First-principles data

* Ag2Al2STeSe2 in C2: hybrid DFT (HSE06) theoretical band gap 2.32 eV